{"formula": "HfZr₂Si₃N₈", "sg": "P1, No. 1", "xc": "DFT-PBEsol", "orientationally averaged effective hole mass (harmonic average) [m0]": 1.524, "VRH shear modulus G [GPa]": 72.68, "VRH-averaged elastic modulus E [GPa]": 189.2, "maximum phonon frequency at Γ (simulation cell) [1/cm]": 890.0, "mixing enthalpy with respect to R3 Hf₃Si₃N₈ and R3 Zr₃Si₃N₈ [meV per atom]": 0.272, "Voigt-Reuss-Hill Poisson ratio ν_VRH": 0.301}
{"formula": "Li₂BaMgAs₂O₈", "sg": "P3̄, No. 147", "xc": "DFT-PBEsol", "remark": "doubtful", "orientationally averaged effective hole mass (harmonic average) [m0]": 3.958}
{"formula": "Cd₂Zn₄S₃Te₂Se", "sg": "Cm, No. 8", "xc": "DFT-PBE", "remark": "doubtful: the gap is so narrow that the bands may be inverted", "orientationally averaged effective hole mass (harmonic average) [m0]": 0.184}
{"formula": "Li₂SbAsO₆", "sg": "R3, No. 146", "xc": "mBJ", "remark": "doubtful", "orientationally averaged effective hole mass (harmonic average) [m0]": 3.965}
{"formula": "Mn2BiSbSe4I2", "sg": "Cm", "xc": "SCAN", "orientationally averaged effective hole mass (harmonic average) [m0]": 0.713, "largest local magnetic moment (spin contribution) [Bohr magnetons]": 4.405}
{"formula": "Ga₂TeSe", "sg": "P3m1, No. 156", "case": "nanosheet, 2-layer", "xc": "revPBE+D3(BJ)", "orientationally averaged effective hole mass (harmonic average) [m0]": 1.311}
{"formula": "3R-molybdenum(IV) sulfide", "case": "nanosheet, 2-layer", "xc": "LDA (VWN)", "orientationally averaged effective hole mass (harmonic average) [m0]": 0.983}
{"formula": "HfPtSSe₃", "sg": "Cm, No. 8", "case": "nanosheet, 1-layer-thick film", "xc": "PBE+D3(BJ)", "orientationally averaged effective hole mass (harmonic average) [m0]": 0.369}
{"formula": "InGaS₂", "sg": "P3̄m1, No. 164", "xc": "r2SCAN+D3(BJ)", "orientationally averaged effective hole mass (harmonic average) [m0]": 0.409}
{"formula": "Ca₂PbTiO₆", "sg": "I4/m, No. 87", "xc": "DFT-PBEsol", "orientationally averaged effective hole mass (harmonic average) [m0]": 2.778}
{"formula": "Cs₂Au₂I₅Cl", "sg": "I4mm, No. 107", "xc": "DFT (r2SCAN)", "orientationally averaged effective hole mass (harmonic average) [m0]": 0.155}
{"formula": "SnGe₃Si₈", "sg": "C2, No. 5", "xc": "DFT (r2SCAN)", "orientationally averaged effective hole mass (harmonic average) [m0]": 0.172, "mixing enthalpy with respect to I4̄m2 GeSi₂ and I4̄m2 SnSi₂ [meV per atom]": 11.30}